Simulation summary

ScCuZn3 (space group P21/m); r²SCAN; ΔHf: -0.24 eV atom⁻¹
Zn₃Si₄O₁₀(OH)₂ (space group P1̄); r2SCAN+rVV10; mh* (5° from a): 2.6 m₀; mh* (10° from b*): 4.7 m₀
Cu₂AuAsSe₄ (space group I4̄2m); r²SCAN; solar absorptance αs (opaque): 62 %; visible light transmittance of a 10 nm film: 35 %; spectral width of the indefinite-permittivity range: 0.00 eV; average interband ε₂ between 800 and 2500 nm: 19
La₃Pd₁₂Ga (space group P4/mmm); r²SCAN; volume per atom: 17.6 Å³ per atom
Ni₅Al₃Ge₂ (space group Cmcm); r²SCAN; ⟨V_Bader⟩(Ni): 15.4 Å³; ⟨V_Bader⟩(Al): 6.6 Å³; ⟨V_Bader⟩(Ge): 14.9 Å³
Nb4FeSi3 (space group I4/mcm); r²SCAN; ⟨V_Bader⟩(Nb): 14.6 Å³; ⟨V_Bader⟩(Fe): 12.4 Å³; ⟨V_Bader⟩(Si): 16.7 Å³
Cs4Fe2O5 (space group C2/c); r2SCAN+U; bulk modulus B0: 35 GPa
Si2Te3 (space group P-31m); r2SCAN+rVV10; unscreened Drude plasma frequency ħω_p: 2.55 eV; minimum unscreened ħω_p over polarizations: 1.88 eV; lowest volume plasmon energy Ep: 17.08 eV; solar absorptance αs (opaque): 61 %; visible light transmittance of a 10 nm film: 31 %; spectral width of the indefinite-permittivity range: 0.00 eV
BiAlS₃ (space group Ama2); r2SCAN+rVV10; size of the Al NMR quadrupolar coupling CQ: 7.59 MHz; highest NQR transition frequency for Al: 2.13 MHz
KOH·4H₂O (space group P2₁/c); r2SCAN+rVV10; convex hull distance ΔE_hull: 0.0 meV per atom; cohesive energy (E_coh): 3.60 eV atom⁻¹; D_calc: 1.62 g/cm³
BaAgAuSb₂ (space group P4/nmm); r2SCAN+rVV10; N(EF): 0.36 per eV per atom
Rb₂Gd₂TeS₃ (space group P3m1); r2SCAN+rVV10; calculated bandgap: 1.38 eV
C14H10IN (space group Cc); r2SCAN+rVV10; ⟨V_Bader⟩(C): 11.1 Å³; ⟨V_Bader⟩(H): 6.7 Å³; ⟨V_Bader⟩(N): 10.8 Å³; ⟨V_Bader⟩(I): 45.0 Å³
V₆O₅F₁₉ (space group P1); r2SCAN+U+rVV10; hole DOS mass mdh: 8.7 m₀; Nv at 300 K: 6.4e+20 per cm³; VB1–VB2 splitting in the spin channel of the VBM: 1.42 eV
MgHf₂Cu₂ (space group P4/mbm); r²SCAN; ⟨V_Bader⟩(Mg): 6.4 Å³; ⟨V_Bader⟩(Hf): 17.8 Å³; ⟨V_Bader⟩(Cu): 22.8 Å³
TiFe₂₂B₆ (space group Fm3̄m); r²SCAN; plasma energy: 1.98 eV; rms electron group velocity at EF: 1.80 ×10⁵ m/s; interconnect figure of merit ρλ: 31.1 ×10⁻¹⁶ Ω m²; charge-current spin polarization Pj: 55 %
Ba₂ThRuO₆ (space group C2/m); r²SCAN; electron band mass: 16.00 m₀
Sr₃Fe₂TeO₉ (space group P3̄c1); r2SCAN+U; VB1–VB2 splitting in the spin channel of the VBM: 0.00 eV
Mg₂₃Ga₆ (space group Fm3̄m); r²SCAN; unscreened Drude plasma frequency ħω_p: 3.87 eV; lowest volume plasmon energy Ep: 11.81 eV; plasmonic quality factor −ε1/ε2 at 633 nm: 0.99; solar absorptance αs (opaque): 22 %; visible light transmittance of a 10 nm film: 17 %; average interband ε₂ between 800 and 2500 nm: 63
HfNiIr₂ (space group P4/mmm); r²SCAN; ε1 at 633 nm: 5.9; absorptive part ε2 of the complex permittivity for 633 nm light: 18
KTlPuCl₆ (space group Cc); r2SCAN+U; electric field gradient (EFG) Vzz at potassium nuclei: 0.72 ×10²¹ V/m²; η of the EFG at K: 0.72; size of the K NMR quadrupolar coupling CQ: 1.06 MHz; highest NQR transition frequency for K: 0.572 MHz; electric field gradient (EFG) Vzz at thallium nuclei: 3.51 ×10²¹ V/m²; η of the EFG at Tl: 0.53
K₂TlVCl₆ (space group P1̄); r2SCAN+U+rVV10 shifted to the HSE06 gap; RI at 589 nm (vibration direction 31° from b): 1.82; index of refraction at 589 nm along a principal axis tilted 18° from a: 1.85; index of refraction at 589 nm for light polarized 56° from the c-axis: 1.87
TmPtSn (space group P-62m); r²SCAN; Tm 5d partial density of states at the Fermi level per eV per Tm atom: 0.34; Pt 5d partial density of states at the Fermi level per eV per Pt atom: 0.14; Sn 5s partial density of states at the Fermi level per eV per Sn atom: 0.026; Sn 5p partial density of states at the Fermi level per eV per Sn atom: 0.18
KMnO₄ (space group Pnma); r²SCAN; electron density-of-states effective mass: 11 m₀; conduction-band effective DOS at 300 K: 9.5e+20 per cm³; splitting between the lowest and second-lowest conduction bands: 0.00 eV; valence-band hole effective mass: 5.7 m₀; hole DOS mass mdh: 10 m₀; Nv at 300 K: 8.4e+20 per cm³